Calculations on LiErSn [P6₃mc, hexagonal] with r2SCAN meta-GGA yield a ratio of the second-largest to the largest principal plasma energy of 1, an α_sol (flat surface) of 53 %, a T_vis (daylight, 10 nm thick film) of 27 %, a −Re(ε)/Im(ε) at a wavelength of 250 nm of 0.133, a R(250 nm) of 44 % and a reflectivity difference ΔR between polarisations at λ = 250 nm of 8 points. Calculations on In2S3 [R-3c] (temperature: 300, bands: hse06, carriers: holes, doping: 19) with AMSET without the carriers' screening of phonons (r²SCAN's bands fitted to HSE06's, with spin-orbit coupling) yield a μ_h (AMSET, 300 K) of 23 cm²/(V s), an AMSET-calculated p-type mobility at room temperature along the axis with the second-highest mobility of 25 cm²/(V s), a fraction of hole scattering due to polar phonons in the pure crystal at room temperature of 99 %, a 1/τ_POP (holes, pure crystal, 300 K) of 87.3 per ps, an AMSET carrier mobility at a p-type doping level of 10¹⁹ cm⁻³ and T = 300 K of 18 cm²/(V s) and a hole conductivity σ_p from AMSET (10¹⁹ holes/cm³, 300 K) of 28 S/cm.